Simulation summary

rVV10 predicts that Zr2TiS2Se4 (space group P3m1) has a shear modulus (Hill average) of 22.27 GPa, a Young's modulus (Hill average) of 55.46 GPa, an elastic constant C11 of 108.8 GPa, an elastic constant C12 of 25.71 GPa, an elastic constant C13 of 12.66 GPa and an elastic constant C33 of 43.18 GPa.
MACE-MPA-0 (machine-learned potential) predicts that rhombohedral Mg3AlGaO6 (space group R3m, No. 160) has a lowest optical phonon at the zone centre (negative if imaginary) of 77.89 cm⁻¹.
DFT-PBEsol predicts that Zr6CN5 (space group P-31m) has an energy of formation of -1.7 eV/atom.
mBEEF predicts that tetragonal Ta2WRu2 (space group I4mm, No. 107) (remark: doubtful: it includes the strain energy of another functional's geometry) has an energy of formation of -0.1 eV/atom.
DFT-PBEsol gives K2PdClBr3 (space group Amm2) a volume of 32 Å³/atom.
DFT-r2SCAN predicts that tetragonal Ga2GeTe (space group I-42d, No. 122) has a hole mass (harmonic mean over directions) of 0.099 m_e.
DFT-PBEsol predicts that MgCdSSe (space group R3m) (-1.5% biaxial strain in the (0001) plane) (remark: without LO-TO splitting) has a top optical phonon of 323 cm-1.
DFT (LDA) gives monoclinic Cr4AlInB4 (space group C2/m, No. 12) an energy of formation of -0.3 eV/atom.
HISS gives tetragonal LaPdGe2Si (space group I4mm, No. 107) (+1% biaxial strain in the (100) plane) a density of states within about 0.2 eV of the Fermi level of 0.202 states/eV per atom and a mean in-plane stress, positive in tension of 1.783 GPa.
DFT-HSE06 predicts that monoclinic Sc2AlN3 (space group C2/m, No. 12) has a calculated band gap of 1.4 eV.
DFT-r2SCAN predicts that monoclinic AgAsO2 (space group P21/m, No. 11) (remark: doubtful: it relaxed to a cell whose proportions differ from the given one's by over 8%) has a mean electronic relative permittivity of 5.334 and a long-wavelength refractive index (mean over directions) of 2.309.
DFT-r2SCAN gives monoclinic Ba3SrAg4Se6 (space group Cm, No. 8) an energy of formation of -1.4 eV/atom.
HISS gives monoclinic NbV2Zn3 (space group C2/m, No. 12) a volume of 14 Å³/atom.
DFT-PBEsol predicts that rhombohedral CaPd2Sn (space group R-3m, No. 166) has an elastic constant C13 of 23.65 GPa, an elastic constant C33 of 32.16 GPa, an elastic constant C44 of 25.13 GPa, a Drude plasma energy (mean over directions) of 6.312 eV, a Drude plasma energy (in the basal plane) of 6.840 eV and a Drude plasma energy (along c) of 5.095 eV.
r2SCAN+D3(BJ)-ATM predicts that orthorhombic Rb3KI4 (space group Cmmm, No. 65) (-3% biaxial strain in the (001) plane) has a lowest optical phonon at the zone centre (negative if imaginary) of 17.94 cm⁻¹, a mean electronic relative permittivity of 2.754 and a long-wavelength refractive index (mean over directions) of 1.659.
WC predicts that tetragonal KLiS (space group P4/nmm, No. 129) has a mean electron mass of 0.34 m_e.
DFT-PBEsol gives cubic lithium astatide (space group F-43m, No. 216) (remark: without LO-TO splitting) a top optical phonon of 259 cm-1.
DFT-PBEsol gives trigonal Fe3TiSi2 (space group P-3m1, No. 164) a volume of 11 Å³/atom.
AM05 gives orthorhombic Hf2SiGe (space group Pmn21, No. 31) a volume of 17 Å³/atom.
DFT-PBEsol gives tetragonal Zr8Co2NiPd (space group P422, No. 89) a longitudinal speed of sound in a polycrystal of 4.635 km/s, a transverse speed of sound in a polycrystal of 1.823 km/s and an elastic Debye temperature of 234.3 K.
DFT-HSE06 predicts that CsAuMnTe2 (space group Cmme) (on the lattice of CsAuHgTe2) has a largest spin moment on one atom of 4.676 μB.
LAK predicts that rhombohedral copper(III) fluoride (space group R-3c, No. 167) (+2.4% biaxial strain in the (10-10) plane, other dimensions held) has a calculated band gap of 0.0 eV.
DFT-PBEsol predicts that rhombohedral Ti2AlC (space group R-3m, No. 166) has a density of states within about 0.2 eV of the Fermi level of 0.369 states/eV per atom and a mean Fermi velocity of 3.969 10⁵ m/s.
r2SCAN+D3(BJ) gives Y4Se3SCl4 (space group Fmm2) a highest zone-centre vibration of the computed cell of 280.4 cm⁻¹ and an energy of mixing from YSCl and YSeCl in the Pmmn structure of 3.265 meV/atom.